* C10H6O2 (space group P-1), at 0.5 GPa: r2SCAN+D3(BJ) volume 9 Å³/atom
* AgAuNiSn (space group P3m1): rev-vdW-DF2 computed band gap 0.0 eV
* Cs2LuScSe4 (space group R-3m): HSE06 hybrid DFT formation energy -1.8 eV/atom
* WO2 (space group Fm-3m): r2SCAN+rVV10 mean Fermi velocity 1.997 10⁵ m/s
* CrPd9Ag2 (space group P4/mmm), spins antiparallel between neighbouring (001) planes: DFT (PBEsol) (remark: doubtful: the cell isn't fully relaxed) magnetic moment 0.0 μB/atom
* Ni4AgGa (space group Cmmm): MACE-MPA-0 (machine-learned potential) shear modulus (Hill average) 61.73 GPa, Young's modulus (Hill average) 164.0 GPa, Poisson's ratio (Hill average) 0.328, longitudinal speed of sound in a polycrystal 5.136 km/s, transverse speed of sound in a polycrystal 2.598 km/s, elastic Debye temperature 373.9 K
* C6H6In2F2O4 (space group P-1), at p = 1 GPa: rVV10 electron effective mass 0.95 m_e
* HgZnSi2O6 (space group P3m1): mBJ electron effective mass 0.29 m_e
* Ba2SrO3 (space group C2/m), ordered, space group C2/m: HSE06 hybrid DFT formation energy -2.7 eV/atom
* HfZrSnO6 (space group I4mm): MS-B86bl (remark: doubtful: it includes the strain energy of another functional's geometry) formation energy -2.6 eV/atom
* TaNbW6 (space group P4/mmm): r2SCAN meta-GGA density of states within about 0.4 eV of the Fermi level 0.386 states/eV per atom
* WPt6Ga (space group P4/mmm): WC volume 15 Å³/atom
* HfTaSi (space group P-62m), same cell size and shape as HfMoSi: DFT-LDA density of states within about 0.2 eV of the Fermi level 0.884 states/eV per atom
* tetragonal BaWO4, relaxed from I41/a: PET-OMAD-S (machine-learned potential) elastic constant C44 26.19 GPa, Poisson's ratio (Hill average) 0.321, longitudinal speed of sound in a polycrystal 3.804 km/s, transverse speed of sound in a polycrystal 1.951 km/s, elastic Debye temperature 255.4 K
* Cu2HgSnSSe3 (space group Cm): DFT-LDA (remark: doubtful: it includes the strain energy of another functional's geometry) formation energy -0.3 eV/atom
* Ge2TeSe (space group P4/mmm), -1% axial strain in the [110] direction: DFT-LDA volume 23 Å³/atom